Simulation summary

- hexagonal praseodymium hydroxide (P63/m, No. 176), electrons: hybrid DFT (HSE06) thermoelectric power at 300 K and a carrier density of 1e+18 cm⁻³ -422 uV/K, thermoelectric power at 300 K and a carrier density of 1e+19 cm⁻³ -230 uV/K, thermoelectric power at 300 K and a carrier density of 1e+20 cm⁻³ -78 uV/K